Q: What does r2SCAN+D3(BJ) give for a sheet of InSb2Se (R3m) (3 layers)?
A: The mean NN distance is 2.787 angstrom, the thickness d from the bottommost to the topmost atom is 21.07 angstrom and the average interlayer spacing is 7.921 angstrom.

Q: What does r2SCAN give for a (10-10)-oriented surface of hexagonal SrIrZn2 (P63/mmc, No. 194) (3.7 Å film)?
A: The mean NN distance is 2.649 angstrom, the vertical distance between the film's topmost and bottommost nuclei is 2.625 angstrom and the closest atom–atom distance is 2.528 angstrom.

Task: estimate the r2SCAN result for a (11-20)-oriented surface of hexagonal Ti4AlGeN2 (P-6m2, No. 187) (4.5 Å film).
Answer: mean NN distance 2.154 angstrom, vertical distance between the film's topmost and bottommost nuclei 2.897 angstrom and closest atom–atom distance 1.927 angstrom

Q: What does r2SCAN give for the (100) surface of WNiAl (Cmmm) (8.1 Å film)?
A: The mean NN distance is 2.457 angstrom, the vertical distance between the film's topmost and bottommost nuclei is 6.210 angstrom and the closest atom–atom distance is 2.364 angstrom.

Q: What does r2SCAN give for a (110)-oriented surface of tetragonal NiCu3 (P4/mmm, No. 123) (8.8 Å film)?
A: The mean NN distance is 2.453 angstrom, the vertical distance between the film's topmost and bottommost nuclei is 7.072 angstrom and the closest atom–atom distance is 2.413 angstrom.

Task: estimate the r2SCAN result for a (010)-oriented surface of monoclinic MgLa2Pt2Al3 (Cm, No. 8) (4.3 Å film).
Answer: mean NN distance 2.634 angstrom, vertical distance between the film's topmost and bottommost nuclei 2.732 angstrom and closest atom–atom distance 2.503 angstrom

Q: What does HSE06 give for the (100) surface of MgCd2SSe2 (Immm) (7.8 Å film)?
A: The mean NN distance is 2.554 angstrom, the vertical distance between the film's topmost and bottommost nuclei is 6.495 angstrom and the closest atom–atom distance is 2.523 angstrom.

Task: estimate the r2SCAN result for a (101)-oriented surface of tetragonal WRh (P4/mmm, No. 123) (6.7 Å film).
Answer: mean NN distance 2.678 angstrom, vertical distance between the film's topmost and bottommost nuclei 4.384 angstrom and closest atom–atom distance 2.671 angstrom

Q: What does r2SCAN give for a (101)-oriented surface of tetragonal RhPd5 (P4/mmm, No. 123) (8.0 Å film)?
A: The mean NN distance is 2.668 angstrom, the vertical distance between the film's topmost and bottommost nuclei is 6.990 angstrom and the closest atom–atom distance is 2.617 angstrom.

Q: What does HSE06 give for a (010)-oriented surface of monoclinic Ga2Ge2O7 (C2/m, No. 12) (8.5 Å film)?
A: The mean NN distance is 1.775 angstrom, the vertical distance between the film's topmost and bottommost nuclei is 7.401 angstrom and the closest atom–atom distance is 1.726 angstrom.

Q: What does PBEsol give for the (110) surface of Sc4O (Cmce) (11.2 Å film)?
A: The mean NN distance is 2.167 angstrom, the vertical distance between the film's topmost and bottommost nuclei is 9.910 angstrom and the closest atom–atom distance is 2.046 angstrom.

Q: What does r2SCAN give for a (0001)-oriented surface of hexagonal CuSe2 (P63/mmc, No. 194) (9.7 Å film)?
A: The mean NN distance is 2.457 angstrom, the vertical distance between the film's topmost and bottommost nuclei is 7.387 angstrom and the closest atom–atom distance is 2.374 angstrom.

Q: What does r2SCAN give for the (010) surface of Sr2MgPt2Sn3 (Cm) (6.6 Å film)?
A: The mean NN distance is 2.780 angstrom, the vertical distance between the film's topmost and bottommost nuclei is 4.986 angstrom and the closest atom–atom distance is 2.608 angstrom.

Task: estimate the PBEsol result for a (100)-cut slab of Ti2Al3 (about 8 Å thick ({110} on the underlying cubic axes), with Si for the outermost Al).
Answer: mean NN distance 2.612 angstrom, thickness d from the bottommost to the topmost atom 6.693 angstrom and substituent–host nearest-neighbor distance in the film 2.519 angstrom

Q: What does PBEsol give for a (100)-oriented surface of tetragonal BaRu2BP (I4mm, No. 107) (4.0 Å film)?
A: The mean NN distance is 2.281 angstrom, the vertical distance between the film's topmost and bottommost nuclei is 2.953 angstrom and the closest atom–atom distance is 1.970 angstrom.

Q: What does r2SCAN give for the (110) surface of VMo (Fd-3m) (8.6 Å film)?
A: The mean NN distance is 2.577 angstrom, the vertical distance between the film's topmost and bottommost nuclei is 6.368 angstrom and the closest atom–atom distance is 2.570 angstrom.

Q: What does r2SCAN give for the (11-20) surface of Hg2ZnTe3 (P3m1) (6.7 Å film)?
A: The mean NN distance is 2.701 angstrom, the vertical distance between the film's topmost and bottommost nuclei is 5.071 angstrom and the closest atom–atom distance is 2.593 angstrom.

Task: estimate the PBEsol result for a (110)-cut slab of HfPd2In (about 10 Å thick, with Al for the outermost In).
Answer: mean NN distance 2.684 angstrom, thickness d from the bottommost to the topmost atom 7.167 angstrom and substituent–host nearest-neighbor distance in the film 2.695 angstrom

Q: What does r2SCAN give for a (11-20)-oriented surface of rhombohedral CaPtZn2 (R3m, No. 160) (6.5 Å film)?
A: The mean NN distance is 2.611 angstrom, the vertical distance between the film's topmost and bottommost nuclei is 4.777 angstrom and the closest atom–atom distance is 2.511 angstrom.

Q: What does r2SCAN give for the (10-10) surface of ZrRhGa (P-62m) (18.7 Å film)?
A: The mean NN distance is 2.642 angstrom, the vertical distance between the film's topmost and bottommost nuclei is 16.98 angstrom and the closest atom–atom distance is 2.572 angstrom.

Q: What does PBEsol give for a (101)-oriented surface of tetragonal Hf2MnB2 (P4/mbm, No. 127) (7.3 Å film)?
A: The mean NN distance is 2.130 angstrom, the vertical distance between the film's topmost and bottommost nuclei is 6.607 angstrom and the closest atom–atom distance is 1.736 angstrom.

Q: What does r2SCAN give for a (001)-oriented surface of orthorhombic MgNb2S4 (Pnnm, No. 58) (8.4 Å film)?
A: The mean NN distance is 2.431 angstrom, the vertical distance between the film's topmost and bottommost nuclei is 7.371 angstrom and the closest atom–atom distance is 2.362 angstrom.

Q: What does r2SCAN give for a (10-10)-oriented surface of hexagonal ScTiSnN (P63mc, No. 186) (13.7 Å film)?
A: The mean NN distance is 2.292 angstrom, the vertical distance between the film's topmost and bottommost nuclei is 13.37 angstrom and the closest atom–atom distance is 2.001 angstrom.

Task: estimate the r2SCAN+rVV10 result for an isolated sheet of orthorhombic PbO (Pnma, No. 62) (4 layers).
Answer: mean NN distance 2.224 angstrom, thickness d from the bottommost to the topmost atom 20.97 angstrom and average interlayer spacing 6.064 angstrom